Task: estimate the hybrid DFT (HSE06) result for a neutral vanadium-on-Mn antisite defect in tetragonal V4W3Mn [P4/mmm, tetragonal] (supercell of 32 atoms).
Answer: mean density of states in a window of roughly ±0.4 eV centred on E_F 0.628 states/eV per atom

Task: estimate the DFT (r2SCAN) result for the trigonal Cu2AsCl (11-20) surface [P3m1, trigonal] (film 5.0 angstroms in thickness).
Answer: calculated E_g 0.2 eV

Task: estimate the hybrid DFT (HSE06) result for the (110) surface of ScAgZnAl [F-43m] (9.1 Å film).
Answer: calculated E_g 0.0 eV

Q: What does PBEsol+DMFT give for a neutral Co-on-Ga antisite defect in tetragonal Sc4Co3Ga [P4/mmm, tetragonal] (supercell of 32 atoms)?
A: The highest long-lived on-site d-electron moment in the paramagnetic (PM) phase is 0.665 μ_B and the instantaneous d-shell moment (maximum over sites) is 1.547 μ_B.

Q: What does r2SCAN+SOC give for orthorhombic Y5SbBi4 [Immm, orthorhombic]?
A: The calculated E_g is 0.0 eV.

Q: What does vdW-DF-C09 give for the (100) surface of BaMgIn3 [I-4m2] (7.2 Å film) (remark: doubtful: it includes the strain energy of another functional's geometry)?
A: The surface energy σ is 0.9 J/m^2.

Task: estimate the DFT (PBEsol) result for the (100) surface of NbCo5 [Cmmm] (5.3 Å film).
Answer: surface energy σ 3.0 J/m^2

Task: estimate the DFT (r2SCAN) result for the orthorhombic Ba5Ca (110) surface [Amm2, orthorhombic] (film 9.1 angstroms in thickness) (remark: doubtful: the cells may differ in a second way, such as a distortion that only some of them made, so their differences needn't come from the stated change).
Answer: surface energy σ 0.3 J/m^2